Computed values

1. intermetallic MnNi7 [P4/mmm, #123]: MACE-MPA-0 (machine-learned potential) K0 198 GPa
2. nickel zinc gallium nitride Ni4ZnGaN2 [P-6m2, #187]: PET-OMat-S (machine-learned potential) K0 151 GPa
3. yttrium indium carbide Y2InC [P6_3/mmc, #194]: r²SCAN K0 72 GPa
4. Sr2AuO2I [R-3m, #166]: r²SCAN K0 49 GPa
5. calcium platinum nitride CaPtN [P4_2/mmc, #131], keeping the BaPtN lattice: GGA-PBEsol K0 54 GPa
6. In4Al3P5As2 [R3m, #160]: PET-MAD-S 1.6 (machine-learned potential) K0 67 GPa
7. hafnium tantalum germanide Hf2TaGe2 [P4/mbm, #127]: GGA-PBEsol K0 166 GPa
8. Zr3IrCoNiAl3 [P-62m]: SevenNet-0 (machine-learned potential) K0 133 GPa
9. RuGa2 [P4/mmm]: r²SCAN K0 146 GPa
10. lanthanum indium germanide La6InGe2 [P-62m, #189]: PET-OMat-S (machine-learned potential) K0 43 GPa
11. Pd2TeSe6 [P-31m, #162]: r²SCAN K0 51 GPa
12. RbCuF6 [R-3m]: PET-MAD-S 1.6 (machine-learned potential) K0 21 GPa
13. rubidium potassium zinc telluride RbKZnTe [F-43m, #216]: r²SCAN K0 15 GPa
14. Au2SnSb [P-6m2]: PET-OMat-S (machine-learned potential) K0 75 GPa
15. intermetallic MnCo5Ga6 [Immm, #71]: PET-OMat-S (machine-learned potential) K0 132 GPa
16. Cu2ZnZrSSe3 [P1, #1]: PET-MAD-S 1.6 (machine-learned potential) K0 67 GPa
17. intermetallic MoRh2 [I4/mmm, #139]: r²SCAN K0 270 GPa
18. TaNi6Ge [P4/mmm]: PET-OMat-S (machine-learned potential) K0 195 GPa
19. AlZn2SbO6 [R3], on the lattice of ScZn2SbO6: GGA-PBEsol K0 130 GPa
20. tantalum copper silicide TaCuSi [P6_3/mmc, #194], keeping the HfCuSi lattice: HSE K0 132 GPa
21. intermetallic Sr2Pd3ZnGa4 [P-4m2, #115]: r²SCAN K0 80 GPa
22. samarium hafnium silicide SmHfSi [I4/mmm, #139]: SevenNet-l3i5 (machine-learned potential) K0 80 GPa
23. GaInS2 [R-3m]: PET-MAD-S 1.6 (machine-learned potential) K0 56 GPa
24. SnSi4CGe4 [I-4m2, #119]: MACE-MPA-0 (machine-learned potential) K0 75 GPa